We ran BEEF-vdW on iodine on the tellurium site (site 3 of 4) in Mo₃VS₄Te₄ (space group Pm, No. 6) (1 in 8) and found that its DOS near E_F (about ±0.4 eV) is 0.445 states/eV per atom.

When La3Pd (space group Cmcm) is calculated with hybrid DFT (HSE06), the DOS near E_F (about ±0.4 eV) is 1.091 states/eV per atom.

When NbV2 (space group Fd-3m) is calculated with hybrid DFT (HSE06), the DOS near E_F (about ±0.4 eV) is 1.062 states/eV per atom.

We ran hybrid DFT (HSE06) on the neutral titanium vacancy in Ti₃Ir₂NiAl₃ (space group P6̄2m, No. 189) (27-atom cell) and found that its DOS near E_F (about ±0.4 eV) is 0.421 states/eV per atom.

When CaMg₅Sn₆ (space group C2/m, No. 12) is calculated with DFT-PBEsol, the DOS near E_F (about ±0.4 eV) is 0.429 states/eV per atom, the Hill shear modulus is 14.06 GPa, the modulus of elasticity (Hill average) is 38.42 GPa, the Poisson's ratio ν_H in the Hill approximation is 0.366, the polycrystalline P-wave velocity is 3.621 km s⁻¹ and the shear sound speed (polycrystalline) is 1.663 km s⁻¹.

When bromine on the tellurium site (site 2 of 2) in Pt₃Se₄Te₂ (space group R3, No. 146) (1 in 8) is calculated with HSE06+D3(BJ), the DOS near E_F (about ±0.4 eV) is 0.237 states/eV per atom.

When V₂W₃N₅ (space group P6̄m2, No. 187) is calculated with DFT-PBEsol, the DOS near E_F (about ±0.4 eV) is 0.383 states/eV per atom.

We ran TM on chlorine on the nitrogen site (site 3 of 4) in Ta₃W₃C₂N₄ (space group P3m1, No. 156) (1 in 16) and found that its DOS near E_F (about ±0.4 eV) is 0.241 states/eV per atom.

When a neutral niobium-on-tungsten antisite defect in NbWS₃Te (space group Pm, No. 6) (36-atom cell) is calculated with rVV10, the DOS near E_F (about ±0.4 eV) is 0.567 states/eV per atom.

When Cu₃AgO₄ (space group Pmmm, No. 47) is calculated with DFT (r2SCAN), the DOS near E_F (about ±0.4 eV) is 0.522 states/eV per atom.

We ran DFT-PBEsol on La₃Ag₄Sn₂Ge₂ (space group C2/m, No. 12) (remark: doubtful: it relaxed to a cell whose proportions differ from the given one's by over 8%) and found that its DOS near E_F (about ±0.4 eV) is 0.322 states/eV per atom, its Hill shear modulus is 48.35 GPa, its modulus of elasticity (Hill average) is 121.9 GPa, its Poisson's ratio ν_H in the Hill approximation is 0.260, its polycrystalline P-wave velocity is 4.281 km s⁻¹ and its shear sound speed (polycrystalline) is 2.437 km s⁻¹.

We ran vdW-DF-cx on La2Pt4AlGe3 (space group P-4m2) and found that its DOS near E_F (about ±0.4 eV) is 0.557 states/eV per atom.

When silicon on the arsenic site in Sc₄AsTe₃ (space group Cmmm, No. 65) (1 in 4) is calculated with r2SCAN+D3(BJ)-ATM, the DOS near E_F (about ±0.4 eV) is 0.534 states/eV per atom.

When Al substituting for Ge in BaRh3Ge2 (space group P6/mmm) (1 in 12) is calculated with DFT-PBEsol, the DOS near E_F (about ±0.4 eV) is 0.378 states/eV per atom.

When the neutral strontium vacancy in SrMoNiP₂ (space group I4̄m2, No. 119) (25-atom cell) is calculated with HISS, the DOS near E_F (about ±0.4 eV) is 0.379 states/eV per atom.

When a neutral Zn-on-Mo antisite in MoRh2Zn (space group P4/mmm) (32-atom cell) is calculated with TM, the DOS near E_F (about ±0.4 eV) is 0.567 states/eV per atom.

We ran DFT (LDA) on zinc on the copper site in RbCu₄Se₃ (space group P4/mmm, No. 123) (1 in 16) and found that its DOS near E_F (about ±0.4 eV) is 0.392 states/eV per atom.

When palladium on the nickel site (site 2 of 2) in Fe₃Co₂Ni₂ (space group R3m, No. 160) (12.5% Pd) is calculated with DFT (r2SCAN), the DOS near E_F (about ±0.4 eV) is 0.906 states/eV per atom, the spin polarization near the Fermi level is -70.12 %, the total magnetic moment per cell is 53.82 Bohr magnetons and the largest single-site spin moment (m_max) is 2.909 Bohr magnetons.

We ran DFT (r2SCAN) on lead on the germanium site (4-fold site) in Ca₂PtGe₂ (space group C2/m, No. 12) (1 in 12) and found that its DOS near E_F (about ±0.4 eV) is 0.393 states/eV per atom.

We ran r2SCAN+D3(BJ) on a neutral S vacancy (site 4 of 8) in TaW2MoS8 (space group Cm) (24-atom cell) and found that its DOS near E_F (about ±0.4 eV) is 0.177 states/eV per atom.

We ran hybrid DFT (HSE06) on CaRhFeAs₂ (space group F222, No. 22) and found that its DOS near E_F (about ±0.4 eV) is 0.253 states/eV per atom.

When AlTaSeS₃ (space group C2/m, No. 12) is calculated with r2SCAN+D3(BJ), the DOS near E_F (about ±0.4 eV) is 0.127 states/eV per atom.

When ordered Ta₀.₅Nb₀.₅Zn (space group P4mm, No. 99) is calculated with DFT-PBEsol, the DOS near E_F (about ±0.4 eV) is 0.809 states/eV per atom and the mixing enthalpy with respect to P4/nmm TaZn and P4/nmm NbZn is 0.211 meV/atom.

When a neutral cadmium vacancy in hcp Cd (36-atom cell) is calculated with DFT-PBEsol (remark: doubtful: it relaxed to a cell whose proportions differ from the given one's by over 8%), the DOS near E_F (about ±0.4 eV) is 0.344 states/eV per atom.